Calculated properties

At the r²SCAN+rVV10 level, HfI4 adsorbed on amorphous SiO2 with 2.1 OSiMe3 and 2.1 OH per nm² (associative (non-dissociative) adsorption at 0.69 nm⁻²) (remark: distant slab atoms move, so it may depend on the cell's size; one small patch, and a learned potential made the glass; the surface is metastable, as it has a lower form) shows a deformation energy of the surface of 0.73 eV, a deformation energy of the adsorbate of 1.06 eV, an interaction energy of the deformed adsorbate and surface of -3.10 eV, a nonlocal dispersion term of the adsorption energy of -0.85 eV, a zero-point energy change on adsorption of 0.02 eV and a highest harmonic wavenumber of the adsorbate of 189 cm-1.